rhombohedral BaTl$_2$Cr$_2$O$_8$ (R-3m, #166), $\mathrm{V_{Tl}}$[0] center, 26-atom cell; HSE06; calculated widest band gap in the vicinity of the Fermi level 2.577 eV; calculated energy of the lowest unoccupied state relative to the highest occupied state 0.213 eV; total magnetic moment per cell 1 Bohr magnetons; largest on-site spin moment 0.336 Bohr magnetons